Computed values

1. trirutile zinc tantalate, (001) facet, 4.6 Å thick: r2SCAN meta-GGA surface energy 2.88 J/m²
2. Ba3Zn4Ge2 in C2/m, (110) surface, 16.5 Å film: HSE06 hybrid DFT (remark: doubtful: it includes the strain energy of another functional's geometry) surface energy 0.75 J/m²
3. ordered Sc$_{0.75}$In$_{0.25}$N in Pmmn, (100) facet, 8.0 Å thick: DFT-LDA (remark: doubtful: it includes the strain energy of another functional's geometry) surface energy 2.89 J/m²
4. KGaH$_{2}$ in Cmcm, (001) facet, 4.5 Å thick: HISS (remark: doubtful: it includes the strain energy of another functional's geometry) surface energy 0.43 J/m²
5. Y$_{5}$PtAu$_{4}$ in P4/mmm, (101) facet, 10.4 Å thick: MS-PBEl (remark: doubtful: it includes the strain energy of another functional's geometry) surface energy 1.31 J/m²
6. Li2BaAs2 in I4/mmm, (100) surface, 13.5 Å film: r2SCAN meta-GGA surface energy 0.88 J/m²
7. SrPd$_{4}$Si$_{4}$ in I4/m, (101) facet, 8.0 Å thick: HSE06 hybrid DFT (remark: doubtful: it includes the strain energy of another functional's geometry) surface energy 1.32 J/m²
8. Mg$_{3}$La$_{3}$Pt$_{2}$Pd in P-62m, (10-10) facet, 6.6 Å thick: r2SCAN+SOC surface energy 1.07 J/m²